First-principles data

Within GGA-PBE, Na3Ag3Sb2 (No. 164) is found to have a V/N of 31.5 Å3/atom.

Sm2Ti2O7 (samarium dititanate) (No. 4) was studied in r²SCAN, where its V/N equals 12.1 Å3/atom.

Within the Bethe-Salpeter equation (on r²SCAN's bands), Ba5O4(OH)2 (No. 164) is found to have a total oscillator strength per unit volume of the lowest-energy bright exciton of 0.43 per nm³, a singlet–triplet energy gap ΔE_ST of 25.2 meV, an oscillator strength f of the lowest-energy bright exciton, maximized over light polarization of 0.6 per nm³, a lowest singlet exciton binding energy from the Bethe–Salpeter equation of 0.604 eV, an E(first bright exciton) − E(S_1) of 232 meV and an energy difference ΔE between the first non-dark singlet state and the lowest singlet state of 232 meV.

ScAu2 (No. 139) (wavelength: 633, thickness: 10) was studied in GGA-PBE, where its minimum principal-axis plasma energy ħω_p,min equals 4.17 eV, its optical reflectance for 633 nm light equals 54 %, its Q_LSP (−ε′/ε″) at 633 nm equals 0.00, its CIELAB L* equals 78, its redness (a*) equals -3 and its CIELAB b* equals 11.

Ti3Co3B2P (P-62m) was studied in r²SCAN, where its V/N equals 10.8 Å3/atom.

Within GGA-PBEsol, Pt2BeZn (No. 123) is found to have a resistivity ρ at 300 K of 3.8 μΩ cm.

Be2ThB2O7 (No. 31) was studied in GGA-PBEsol, where its calculated band gap equals 4.40 eV.

AgHgNO3 (No. 8) was studied in HSE06+D3, where its E_f equals -0.14 eV per atom.

Cs4Cu3Cd5Sb15 (No. 146) was studied in r²SCAN+rVV10, where its E_f equals -0.28 eV per atom.

Tl3PO4 (thallium(I) phosphate) (No. 173) was studied in HSE, where its V/N equals 21.7 Å3/atom.

Within r²SCAN, KLi3(NO3)4 (R32) is found to have a calculated smallest direct gap of 3.34 eV.

Within r²SCAN+rVV10, CaSn2As2 (No. 166) is found to have a calculated band gap of 0.00 eV.